DFT results

Q: What does HSE06 give for ZnF2 (010) (space group Pbcn) (outermost layer 2 F, subsurface Zn, from the bulk band edges)?
A: The ionization potential (IP) is 9.70 eV.

Q: What does r²SCAN give for Cr5AlSe8 (311) (space group F-43m) (outermost layer Se (out of 3 Se), subsurface Se, Al, 2 Cr (out of 3 Cr) and Cr, from the bulk band edges)?
A: The CBM depth below vacuum is 4.67 eV.

Task: estimate the r²SCAN result for TiAl4O8 (001) (space group C2/m) (outermost layer O, subsurface Al).
Answer: O surface-atom displacement along the outward normal, referenced to the slab center -0.10 Å

Q: What does r²SCAN give for NiZr6As2 (0001) (space group P-62m) (outermost layer Zr3Ni, subsurface Zr3As2)?
A: The vacuum work function is 3.55 eV.